Computed values

* ordered CdS₀.₇₅Se₀.₂₅ in Cm: r²SCAN enthalpy of formation -0.78 eV per atom